Calculated properties

Within r2SCAN+rVV10, a freestanding ZrO2 membrane with (011) faces and 8 cation layers, derived from the polar oIII polymorph (Pca2_1) (polar axis along c, 4 H2O adsorbed on each surface and 1 H⁺ transferred from the positive to the negative surface per 38 Å² cell) (remark: not checked against measurements; some molecules are loosely bound and turn easily; sensitive to the arrangement of H; the k-mesh can miss a band edge) is found to have a bulk-referenced electron affinity (positive polarization face) of 2.67 eV and an E_vac − E_CBM(bulk) at the negative polar face of 1.73 eV. Within one-shot HSE06 on r2SCAN+rVV10 orbitals and geometries, a freestanding HfO2 membrane with (110) faces and 12 cation layers, derived from the polar oIII polymorph (Pca2_1) (bare slab, polar direction along c) (remark: not checked against measurements; the k-mesh can miss a band edge) is found to have an electron affinity E_vac − EC (bulk EC, avg. of both faces) of 0.74 eV. Within one-shot HSE06 on r2SCAN+rVV10 orbitals and geometries, a free-standing (110)-cut membrane of rutile-structured TiO2 (P42/mnm) comprising 2 cationic layers (uncovered surfaces) (remark: not checked against measurements; one-shot gaps come out too wide in this compound; the k-mesh can miss a band edge) is found to have an electron affinity referenced to the mean vacuum level of the two surfaces of 4.10 eV and a calculated Eg (counting any surface states) of 4.42 eV. Within one-shot HSE06 on r2SCAN+rVV10 orbitals and geometries, a T-phase (P42/nmc) Hf0.5Zr0.5O2 (100) film with 8 layers of metal ions and vacuum on both sides (indices based on a 3.6 × 3.6 × 5.2 Å unit cell, alternating Hf/Zr layers, 2 substitution(s) of 2 F for one O per 37 Å² on each side) (remark: not checked against measurements; it may have no barrier to the lower form; only metastable; the k-mesh can miss a band edge) is found to have an electron affinity E_vac − EC (bulk EC, avg. of both faces) of 4.59 eV. an unsupported (001) thin film of β-phase (C2/m) Ga2O3 with a thickness of 6 cation layers (2×1 slab with H2O adsorbed on both sides, 4 per 37 Å² on each, indexed to a 12.2 × 3.0 × 5.8 Å cell) was studied in r2SCAN+rVV10 (remark: not checked against measurements; some molecules are loosely bound and turn easily; sensitive to the arrangement of H; the k-mesh can miss a band edge), where its electron affinity E_vac − EC (bulk EC, avg. of both faces) equals 4.39 eV.